DFT results

ZnHg5Te6 in P31m was studied in DFT-HSE06 (remark: doubtful: it includes the strain energy of another functional's geometry), where its E_f equals -0.32 eV/atom.
MoIr3Al2 in P4/mmm was studied in DFT-HSE06 (remark: doubtful: it includes the strain energy of another functional's geometry), where its E_f equals -0.87 eV/atom.
Within optB88-vdW, Ca4Bi4O8IBr3 in Cm (remark: doubtful: it includes the strain energy of another functional's geometry) is found to have an E_f of -2.29 eV/atom.
In5P2Sb3 in Imm2 was studied in DFT (LDA) (remark: doubtful: it includes the strain energy of another functional's geometry), where its E_f equals -0.11 eV/atom.